DFT results

Task: estimate the DFT-r2SCAN result for BaCu₂O₄ (#88) (at 300 K).
Answer: cubic forces at classical thermal displacements percent of harmonic 16, four phonon percent of heat carrying phonons scattering 4 and tunnelling percent of conductivity 4

Q: What does DFT-PBEsol give for BaMnCuAs₂ (#119)?
A: The plasma energy (carriers by spin, majority) is 3.0 eV, the states at Fermi level (carriers by spin, majority) is 0.26 per eV per atom, the electron phonon coupling lambda (carriers by spin, majority) is 0.53, the transport electron phonon coupling (carriers by spin, majority) is 0.54, the plasma energy (carriers by spin, minority) is 1.1 eV and the states at Fermi level (carriers by spin, minority) is 0.12 per eV per atom.